Task: estimate the PBEsol result for the RbCuO2 (100) surface (Cmcm) (12.1 Å film).
Answer: CBM depth below vacuum 3.27 eV

Task: estimate the r2SCAN result for ZrHfPd2 (Cmmm).
Answer: D_calc 10.87 g/cc, mean nearest-neighbor separation 2.834 Å and mean separation ⟨d⟩ between hafnium and its 8 closest neighbors 2.777 Å

Task: estimate the r2SCAN result for neutral helium in an interstitial position (He_{i}) in Ba3PtAs4 (Immm) (40-atom cell, from the pure elements).
Answer: ΔEf 0.32 eV

Task: estimate the r²SCAN+rVV10 result for tungsten incorporated on the molybdenum sublattice (WMo) in NbMoCo6 (Pmm2) (1 in 4).
Answer: electronic density of states near the Fermi level (within about 0.4 eV) 0.848 states/eV per atom, spin polarization near the Fermi level -41.17 %, total magnetization of the cell 24.74 Bohr magnetons and maximum spin magnetic moment on a single atom 1.385 Bohr magnetons

Task: estimate the OFR2 result for a neutral magnesium vacancy (VMg) in Mg3In (P63/mmc) (24-atom cell).
Answer: electronic density of states near the Fermi level (within about 0.4 eV) 0.400 states/eV per atom

Task: estimate the PET-OMAD-S (machine-learned potential) result for BaLa3 (P4/mmm) (remark: doubtful: it relaxed to a cell whose proportions differ from the given one's by over 8%).
Answer: heat of formation 0.10 eV/atom

Q: What does PBEsol give for the (110) surface of CsInBr3 (Fm-3m) (8.0 Å film)?
A: The VBM depth below vacuum is 5.70 eV.

Task: estimate the HSE06 result for the (100) surface of BaZn2Al5 (Immm) (6.3 Å film).
Answer: electron work function 3.77 eV

Q: What does MACE-MPA-0 (machine-learned potential) give for Sr4Cd2Bi3Sb (Cm)?
A: The aggregate shear-wave velocity VS is 1.507 km/s and the elastic Debye temperature θD is 152.7 K.

Task: estimate the HSE06 result for neutral antisite arsenic on the aluminum sublattice (AsAl) (next to 2 As and 2 Sb) in InAl3As3Sb (C2) (48-atom cell).
Answer: theoretical largest Eg near the Fermi energy 0.606 eV and theoretical electronic gap between occupied and empty levels 0.433 eV

Q: What does HSE06 give for Mg2TiAu3 (P4/mmm)?
A: The magnetic moment per atom is 0.22 Bohr magnetons per atom.

Q: What does HSE06 give for a neutral ruthenium vacancy (VRu) (next to 12 Ru) in Ru2Rh (P-3m1) (54-atom cell, Rh-rich) (remark: doubtful: it includes the strain energy of another functional's geometry)?
A: The ΔEf is 3.07 eV.

Q: What does r2SCAN give for a neutral oxygen vacancy (VO) in CuAl2O4 spinel (28-atom cell)?
A: The electronic density of states near the Fermi level (within about 0.4 eV) is 0.304 states/eV per atom, the spin polarization near the Fermi level is -87.24 %, the total magnetization of the cell is 2 Bohr magnetons and the maximum spin magnetic moment on a single atom is 0.497 Bohr magnetons.

Task: estimate the BEEF-vdW result for the BaCaLa (100) surface (P4/nmm) (9.8 Å film) (remark: doubtful: it includes the strain energy of another functional's geometry).
Answer: surface energy σ 0.55 J/m^2

Task: estimate the LDA result for copper incorporated on the magnesium sublattice (CuMg) (site 2 of 2) in Mg6CdZnO8 (Cmmm) (1 in 12) (remark: doubtful: it includes the strain energy of another functional's geometry).
Answer: ΔE_sub 4.67 eV

Q: What does HSE06 give for Tl5BiSe4 (C2/m)?
A: The atomic volume is 33.3 Å³/atom.

Task: estimate the HSE06+D3 result for an atomically thin sheet of TlAu3O6 (C2/m) (2 layers).
Answer: VBM depth below vacuum 7.57 eV

Task: estimate the mBEEF result for Zr3SnO8 (I-42m).
Answer: heat of formation -3.22 eV/atom

Q: What does MS2 give for the BeAs2 (100) surface (P21/c) (8.4 Å film)?
A: The VBM depth below vacuum is 5.18 eV.

Task: estimate the optB88-vdW result for hexagonal WC (P-6m2).
Answer: electronic density of states near the Fermi level (within about 0.4 eV) 0.167 states/eV per atom

Q: What does r²SCAN+rVV10 give for a neutral Ru vacancy in RuIr3 (P4/mmm) (32-atom cell)?
A: The electronic density of states near the Fermi level (within about 0.4 eV) is 0.915 states/eV per atom.

Task: estimate the r2SCAN result for the (100) surface of AgCuAl2S4 (I-42m) (5.3 Å film).
Answer: mean nearest-neighbor separation 2.186 Å, film thickness measured between the outermost atomic centers 5.801 Å and minimum distance between any two atoms 2.078 Å

Task: estimate the HSE06 result for magnesium incorporated on the bismuth sublattice (MgBi) in a sheet of BiSb3S3Te3 (1 in 4) (remark: doubtful).
Answer: total magnetization of the cell 1 Bohr magnetons

Task: estimate the LDA result for the (010) surface of Sc6Ir5Pt (Cmmm) (13.3 Å film) (remark: doubtful: it includes the strain energy of another functional's geometry).
Answer: surface energy σ 2.43 J/m^2